Computed values

1. B2Te5 in I4/m: optB88-vdW computed lowest direct band-gap energy E_dir 0.939 eV
2. Ga₃PAs₂ in P3m1, No. 156: PBE0 computed lowest direct band-gap energy E_dir 2.556 eV